Simulation summary

| Formula | Symmetry | System | Theory | Remark | Result |
|---|---|---|---|---|---|
| Cu3YBa2O8 | P4/mmm | under 8 GPa pressure | r2SCAN | - | DOS near E_F (about ±0.4 eV) 0.407 states/eV per atom |
| Cd6S5Se | P-3m1 | - | PBE | doubtful | DOS near E_F (about ±0.4 eV) 0.087 states/eV per atom |
| Cr4MgO8 | F-43m | (001)-plane biaxial strain: +0.5% | PBE | - | DOS near E_F (about ±0.4 eV) 0.508 states/eV per atom; DOS spin polarization near E_F 99.94 %; largest on-site spin moment 2.087 μB; E_strain 0.323 meV atom⁻¹; mean biaxial stress (tension positive) 0.909 GPa |
| Al6NP3Sb2 | P3m1 | under 1.5 GPa pressure | r2SCAN | - | DOS near E_F (about ±0.4 eV) 0.081 states/eV per atom |